{"formula": "CF₃C(O)CO on the (211) surface of rhodium", "xc": "rev-vdW-DF2", "shortest O-Rh distance (adsorbate O, surface Rh) [angstrom]": 2.01, "shortest C-Rh distance (adsorbate C, surface Rh) [angstrom]": 1.98, "d_max(O-C) within the adsorbate [angstrom]": 1.34, "longest C-C bond length in the adsorbate [angstrom]": 1.54, "d_max(C-F) within the adsorbate [angstrom]": 1.36}